[DFT-r2SCAN] non-crystalline Ga-Zn oxide of metal composition Ga:Zn = 1:2, O atom (bonded to 1 Ga and 3 Zn; to 1 Ga and 2 Zn without the defect; 2.78 Å from the defect) at an O vacancy holding two H (charge 0; as two H on metals; the missing O was bonded to 1 Ga and 3 Zn; nearest metals Zn at 2.0 Å, Ga at 2.2 Å, Zn at 2.3 Å, Zn at 2.3 Å and Ga at 3.3 Å) (remark: not checked against measurements; a learned potential made the glass; with the core hole its sign may differ): O 1s XPS binding energy shift (initial-state approximation) referenced to the mean of all O sites in the defect-free film = 0.10 eV, initial-state O 1s core-level binding energy shift relative to the same atom in the defect-free structure = 0.39 eV
[DFT-r2SCAN] amorphous In-Ga-Zn-O (In:Ga:Zn = 1:3:2), O atom (bonded to 2 Ga and 1 Zn; to 2 Ga and 2 Zn without the defect; 2.27 Å from the defect) at an O vacancy holding two H (charge +2; as one H on metal and a hydroxyl; the missing O was bonded to 2 Ga and 2 Zn; nearest metals Zn at 1.5 Å, Ga at 1.9 Å, Zn at 2.2 Å, Ga at 2.3 Å and Ga at 3.3 Å) (remark: not checked against measurements; a learned potential made the glass; without the cell's charged background, about 0.2 eV higher per unit of positive charge; with the core hole its sign may differ): O 1s XPS binding energy shift (initial-state approximation) referenced to the mean of all O sites in the defect-free film = 0.01 eV, initial-state O 1s core-level binding energy shift relative to the same atom in the defect-free structure = -0.22 eV
[DFT-r2SCAN] amorphous In-Ga oxide (In:Ga = 2:1), O atom (bonded to 3 In and 1 Ga; 3.02 Å from the defect) at an O vacancy holding one H (charge +1; as H on metal; the missing O was bonded to 3 In and 1 Ga; nearest metals In at 2.2 Å, In at 2.2 Å, In at 2.2 Å, Ga at 2.3 Å and Ga at 4.0 Å) (remark: not checked against measurements; a learned potential made the glass; without the cell's charged background, about 0.2 eV higher per unit of positive charge; with the core hole its sign may differ): O 1s XPS binding energy shift (initial-state approximation) referenced to the mean of all O sites in the defect-free film = 0.26 eV, initial-state O 1s core-level binding energy shift relative to the same atom in the defect-free structure = 0.14 eV
[DFT-r2SCAN] non-crystalline Ga-Zn oxide of metal composition Ga:Zn = 1:5, O atom (bonded to 4 Zn; 3.15 Å from the defect) at an O vacancy holding one H (charge -1; as H on metal; the missing O was bonded to 4 Zn; nearest metals Zn at 1.6 Å, Zn at 1.8 Å, Zn at 2.1 Å, Zn at 2.3 Å and Zn at 3.1 Å) (remark: not checked against measurements; a learned potential made the glass; it may ionize in a larger cell; metals trap two of the electrons, and in HSE06 such forms are almost never as stable as charge +1; without the cell's charged background, about 0.2 eV higher per unit of positive charge; with the core hole its sign may differ): O 1s XPS binding energy shift (initial-state approximation) referenced to the mean of all O sites in the defect-free film = 0.41 eV, initial-state O 1s core-level binding energy shift relative to the same atom in the defect-free structure = -0.13 eV